{"compound": "perovskite CaTiO₃ with 1 Ti replaced by Hf in a supercell of 8 formula units", "system": "at zero stress", "method": "LDA", "remark": "not checked against measurements", "energy relative to 0.875 perovskite CaTiO3 + 0.125 perovskite CaHfO3 [meV per formula unit]": 38.9}